| compound | symmetry | method | calculated electronic band gap [eV] |
|---|---|---|---|
| ordered CaZn2S2.5Se0.5 | P3m1, #156 | HISS | 2.78 |